DFT results

Q: What does r²SCAN+DMFT on the frontier bands at 600 K, paramagnetic give for orthorhombic CaMoO₃ (bands: r2scan, kelvin: 600)?
A: The PM-phase bandgap Eg with the frontier bands treated in DMFT is 0.0 eV.